First-principles data

am-InGaZnO<sub>4</sub>, In atom (neighbours O at 2.10, 2.10, 2.12, 2.21, 2.29 and 2.40 Å; nearest metal Ga at 2.90 Å), pristine, quenched model 5
functional: r2SCAN meta-GGA
remark: not checked against measurements; a learned potential made the glass
In 1s BE shift (initial state only) vs. mean In BE of the defect-free film: 0.02 eV